First-principles data

Within LDA, AgZn3InS5 in P1, No. 1 is found to have a calculated largest gap near E_F of 0.984 eV and a calculated gap between the highest occupied and lowest unoccupied levels of 0.984 eV.
Within r²SCAN, gold replacing iridium in Mg2IrAl3 in R-3m, No. 166 (1-in-8 replacement) is found to have a lattice parameter along the a axis of 5.263 Å, a c-axis lattice parameter of 12.56 Å, a ⟨d_NN⟩ (dopant site, 6-fold coordination) of 2.642 Å and a volumetric strain based on volume per atom of 0.866 %.